Computed values

DFT (PBEsol) gives the Sc5PSe4(100) surface (space group #87) (8.5 Å slab) a calculated band gap Eg of 0.00 eV.
HISS gives Pt2ZnGa2 (space group #127) a calculated band gap Eg of 0.00 eV.
vdW-DF3-opt1 gives the SrZn2In(11-20) surface (space group #160) (4.4 Å slab) a calculated band gap Eg of 0.00 eV.
DFT (r2SCAN) predicts that Mn6BSi2 (space group P-62m) has a calculated band gap Eg of 0.00 eV.
hybrid DFT (HSE06) gives the Au2GeBi2(010) surface (space group #2) (6.0 Å slab) a calculated band gap Eg of 0.00 eV.
DSH predicts that Ag6Te2Se6BrCl (space group R3m) has a calculated band gap Eg of 2.12 eV.
DFT (LDA) gives Zr2PtGe2 (space group C2/m) a calculated band gap Eg of 0.00 eV.
hybrid DFT (HSE06) predicts that the NiNbO4(001) surface (space group #12) (18.4 Å slab) has a calculated band gap Eg of 0.00 eV.